{"formula": "trigonal BaSr2O3", "sg": "P-3m1", "xc": "r²SCAN", "Frohlich parameter (hole)": 5.0, "Fröhlich coupling constant αe": 2.8}
{"formula": "CuAu-ordered GaAlAs2", "xc": "r²SCAN", "Frohlich parameter (hole)": 0.22, "Fröhlich coupling constant αe": 0.13}
{"formula": "Y3ScO6", "sg": "R-3", "xc": "r²SCAN", "Frohlich parameter (hole)": 4.8, "Fröhlich coupling constant αe": 1.9}
{"formula": "tetragonal GeS2", "sg": "I-42d", "xc": "r²SCAN", "Frohlich parameter (hole)": 1.1, "Fröhlich coupling constant αe": 1.4}
{"formula": "wurtzite ZnSe", "sg": "P63mc", "xc": "r²SCAN", "Frohlich parameter (hole)": 0.90, "Fröhlich coupling constant αe": 0.38}
{"formula": "cubic CdZn3Te4", "sg": "P-43m", "xc": "r²SCAN", "Frohlich parameter (hole)": 0.58, "Fröhlich coupling constant αe": 0.26}
{"formula": "calcite-type CdCO3", "xc": "r²SCAN", "Frohlich parameter (hole)": 6.1, "Fröhlich coupling constant αe": 3.5}
{"formula": "arsenopyrite-type RhP2", "sg": "P21/c", "xc": "r²SCAN", "Frohlich parameter (hole)": 0.14, "Fröhlich coupling constant αe": 0.29}
{"formula": "rhombohedral Ga3AlO6", "sg": "R-3", "xc": "r²SCAN", "Frohlich parameter (hole)": 3.8, "Fröhlich coupling constant αe": 1.3}
{"formula": "α-PbO2-type MgF2", "xc": "r²SCAN", "Frohlich parameter (hole)": 15, "Fröhlich coupling constant αe": 3.4}
{"formula": "α-TeO2", "sg": "P4_12_12", "xc": "r²SCAN", "Frohlich parameter (hole)": 3.8, "Fröhlich coupling constant αe": 2.5}
{"formula": "kyawthuite (BiSbO4)", "sg": "C2/c", "xc": "r²SCAN", "Frohlich parameter (hole)": 4.3, "Fröhlich coupling constant αe": 2.4}
{"formula": "zinc blende AlAs", "sg": "F-43m", "xc": "r²SCAN", "Frohlich parameter (hole)": 0.30, "Fröhlich coupling constant αe": 0.23}
{"formula": "BaPd2S4", "sg": "P21/m", "xc": "r²SCAN", "Frohlich parameter (hole)": 1.6, "Fröhlich coupling constant αe": 1.3}
{"formula": "niningerite (MgS)", "xc": "r²SCAN", "Frohlich parameter (hole)": 2.4, "Fröhlich coupling constant αe": 1.3}
{"formula": "monoclinic ScGa7N8", "sg": "Cm", "xc": "r²SCAN", "Frohlich parameter (hole)": 1.3, "Fröhlich coupling constant αe": 0.46}
{"formula": "tetragonal Cu2HgSiS4", "sg": "I-42m", "xc": "r²SCAN", "Frohlich parameter (hole)": 1.1, "Fröhlich coupling constant αe": 0.50}
{"formula": "YAP (YAlO3)", "xc": "r²SCAN", "Frohlich parameter (hole)": 3.8, "Fröhlich coupling constant αe": 3.8}
{"formula": "trigonal Ge3SiO8", "sg": "P3_221", "xc": "r²SCAN", "Frohlich parameter (hole)": 11, "Fröhlich coupling constant αe": 1.7}
{"formula": "3R-MoSeS", "sg": "R3m", "xc": "r²SCAN", "Frohlich parameter (hole)": 0.025, "Fröhlich coupling constant αe": 0.023}
{"formula": "hexagonal La3CuSnSe7", "sg": "P6_3", "xc": "r²SCAN", "Frohlich parameter (hole)": 1.7, "Fröhlich coupling constant αe": 1.4}
{"formula": "monoclinic BaCuSi2P3", "sg": "P2_1/m", "xc": "r²SCAN", "Frohlich parameter (hole)": 0.89, "Fröhlich coupling constant αe": 0.79}